| Compound | Method | Remark | Binding energy (at its deepest site, against the free atom, positive if bound) [eV] | Energy relative to an adatom on the pristine sheet (at its deepest site) [eV] |
|---|---|---|---|---|
| one Sr atom on free-standing monolayer 1H-MoS2 with two neighbouring empty S columns | rev-vdW-DF2 on r2SCAN+rVV10 geometries | the same calculation in r2SCAN+rVV10 missed its lab check; a lower state that displaces an atom of the sheet isn't counted | 3.89 | -2.59 |